Q: What does PBEsol give for NiV<sub>2</sub> (space group I4/mmm, No. 139) (remark: doubtful: the cell is unstable against strain in DFT)?
A: The c<sub>11</sub> is 233.7 GPa, the c<sub>12</sub> is 249.5 GPa, the c<sub>13</sub> is 164.0 GPa, the c<sub>33</sub> is 293.1 GPa and the c<sub>44</sub> is 51.17 GPa.

Task: estimate the MACE-MPA-0 (machine-learned potential) result for Cu<sub>3</sub>P (space group Pm-3m, No. 221) (remark: doubtful: the cell is unstable against strain in DFT).
Answer: c<sub>11</sub> 172.8 GPa, c<sub>12</sub> 10.30 GPa and c<sub>44</sub> -3.47 GPa

Task: estimate the PET-OMat-S (machine-learned potential) result for NiHf<sub>3</sub> (space group I4/mmm, No. 139).
Answer: c<sub>11</sub> 77.65 GPa, c<sub>12</sub> 136.4 GPa, c<sub>13</sub> 96.03 GPa, c<sub>33</sub> 132.7 GPa and c<sub>44</sub> 16.13 GPa

Task: estimate the r2SCAN result for MnGe (space group Pm-3m, No. 221) (remark: doubtful: the cell is unstable against strain in DFT).
Answer: c<sub>11</sub> 3.39 GPa, c<sub>12</sub> 94.28 GPa and c<sub>44</sub> -67.24 GPa

Q: What does WC give for KIBr2 (space group P63/mmc)?
A: The c<sub>11</sub> is 9.81 GPa, the c<sub>12</sub> is 7.09 GPa, the c<sub>13</sub> is 9.01 GPa, the c<sub>33</sub> is 22.01 GPa and the c<sub>44</sub> is 0.23 GPa.

Q: What does SevenNet-l3i5 (machine-learned potential) give for bcc Ag?
A: The c<sub>11</sub> is 78.26 GPa, the c<sub>12</sub> is 89.57 GPa and the c<sub>44</sub> is 43.86 GPa.

Task: estimate the PET-OMat-S (machine-learned potential) result for FePtSi (space group P63/mmc) (remark: doubtful: the cell is unstable against strain in DFT).
Answer: c<sub>11</sub> 179.5 GPa, c<sub>12</sub> 262.0 GPa, c<sub>13</sub> 96.34 GPa, c<sub>33</sub> 204.8 GPa and c<sub>44</sub> 24.15 GPa

Task: estimate the PBEsol result for W<sub>2</sub>TaHfGe<sub>2</sub> (space group P4mm, No. 99) (remark: doubtful: the cell is unstable against strain in DFT).
Answer: c<sub>11</sub> 206.8 GPa, c<sub>12</sub> 282.2 GPa, c<sub>13</sub> 133.4 GPa, c<sub>33</sub> 388.8 GPa and c<sub>44</sub> 68.61 GPa

Q: What does GAM give for TiSc<sub>4</sub>Te<sub>3</sub> (space group Pm-3m, No. 221) (remark: doubtful)?
A: The c<sub>11</sub> is 116.4 GPa, the c<sub>12</sub> is 17.92 GPa, the c<sub>44</sub> is -2.50 GPa and the largest atomic spin magnetic moment is 1.872 Bohr magnetons.

Task: estimate the PBEsol result for PdBaO<sub>3</sub> (space group P6<sub>3</sub>/mmc, No. 194) (remark: doubtful: the cell is unstable against strain in DFT).
Answer: c<sub>11</sub> 144.6 GPa, c<sub>12</sub> 56.54 GPa, c<sub>13</sub> 36.92 GPa, c<sub>33</sub> 210.7 GPa and c<sub>44</sub> -17.18 GPa

Task: estimate the MACE-MPA-0 (machine-learned potential) result for Ga<sub>2</sub>In (space group I4/mmm, No. 139) (in the InSn<sub>2</sub> lattice) (remark: doubtful: it relaxed to a cell whose proportions differ from the given one's by over 8%).
Answer: c<sub>11</sub> 8.40 GPa, c<sub>12</sub> 8.87 GPa, c<sub>13</sub> 6.76 GPa, c<sub>33</sub> 7.94 GPa and c<sub>44</sub> -1.33 GPa

Q: What does MACE-MPA-0 (machine-learned potential) give for CuPdPtCo (space group F-43m, No. 216)?
A: The c<sub>11</sub> is 159.9 GPa, the c<sub>12</sub> is 195.6 GPa and the c<sub>44</sub> is 104.4 GPa.